DFT results

With rev-vdW-DF2, we obtain for a substitutional Ta impurity at the Mo site (Ta_Mo) in ScHfMo4 intermetallic (F-43m) (1 in 16) a density of states N(E) averaged over approximately E_F ± 0.4 eV of 0.885 states/eV per atom.